When tin at the indium position (Sn(In)) (site 1 of 4) in RhIn5 (Pmma) (1 in 20) is calculated with r2SCAN, the a-axis lattice constant is 8.849 angstrom, the b-axis length is 4.189 angstrom, the c lattice constant is 7.359 angstrom, the average distance from the dopant site to its 2 nearest neighbors is 2.617 angstrom and the change in average atomic volume is 0.241 %.
When vanadium at the hafnium position in NaBiHf2O6 (C2/m) (1 in 6) is calculated with r2SCAN, the a-axis lattice constant is 11.09 angstrom, the b-axis length is 5.653 angstrom, the c lattice constant is 5.629 angstrom, the average distance from the dopant site to its 5 nearest neighbors is 1.911 angstrom and the change in average atomic volume is -1.478 %.
We ran r2SCAN on iodine at the selenium position (I(Se)) in chalcopyrite CuBSe2 (I-42d) (1 in 16) and found that its a-axis lattice constant is 5.309 angstrom, its c lattice constant is 9.827 angstrom, its average distance from the dopant site to its 2 nearest neighbors is 2.463 angstrom and its change in average atomic volume is 2.358 %.
We ran r2SCAN on Nb3WCN3 (P3m1) and found that its a-axis lattice constant is 2.943 angstrom, its c lattice constant is 11.49 angstrom, its theoretical density is 9.950 g cm⁻³, its ⟨dNN⟩ is 2.204 angstrom and its shortest interatomic distance d_min is 2.160 angstrom.
When Pd substituting for Pt (site 1 of 4) in Pt2Cu (P3m1) (1 in 24) is calculated with r2SCAN, the a-axis lattice constant is 5.445 angstrom, the c lattice constant is 6.640 angstrom, the average distance from the dopant site to its 12 nearest neighbors is 2.739 angstrom and the change in average atomic volume is -0.123 %.
We ran PBEsol on Pb7Se4Te3 (Cm) and found that its a-axis lattice constant is 7.644 angstrom, its b-axis length is 4.418 angstrom and its c lattice constant is 25.38 angstrom.
When phosphorus at the oxygen position (P(O)) (site 1 of 5) in Sr4Ti4O11 (Pmm2) (1 in 22) is calculated with r2SCAN, the a-axis lattice constant is 5.545 angstrom, the b-axis length is 8.250 angstrom, the c lattice constant is 5.551 angstrom, the average distance from the dopant site to its 2 nearest neighbors is 2.363 angstrom and the change in average atomic volume is 5.889 %.
When lanthanum at the tungsten position (La(W)) in WAl5 (P6322) (25% La) is calculated with r2SCAN, the a-axis lattice constant is 4.904 angstrom, the c lattice constant is 9.680 angstrom, the average distance from the dopant site to its 12 nearest neighbors is 3.240 angstrom and the change in average atomic volume is 11.21 %.
We ran r2SCAN on zinc at the aluminum position (Zn(Al)) in IrAl2O6 (P42/mnm) (1 in 8) and found that its a-axis lattice constant is 4.415 angstrom, its c lattice constant is 8.857 angstrom, its average distance from the dopant site to its 6 nearest neighbors is 2.007 angstrom and its change in average atomic volume is 1.394 %.
When ScAg2Sb (P4/mmm) is calculated with r2SCAN, the a-axis lattice constant is 4.106 angstrom and the c lattice constant is 4.808 angstrom.
We ran r2SCAN on LaAg3Al (I4mm) and found that its a-axis lattice constant is 4.414 angstrom, its c lattice constant is 11.28 angstrom, its theoretical density is 7.395 g cm⁻³, its ⟨dNN⟩ is 2.726 angstrom and its shortest interatomic distance d_min is 2.549 angstrom.
When cobalt at the iron position (Co(Fe)) in NaFeO2 (sodium ferrite) (Pc) (1 in 8) is calculated with HSE06, the a-axis lattice constant is 5.709 angstrom, the b-axis length is 7.062 angstrom, the c lattice constant is 5.402 angstrom, the average distance from the dopant site to its 4 nearest neighbors is 1.852 angstrom and the change in average atomic volume is -0.178 %.